Simulation summary

When Nb3Se4 in P63/m (face: (1 0 1)) is calculated with r²SCAN, the proportion of the equilibrium crystal habit covered by {101} faces is 2 %.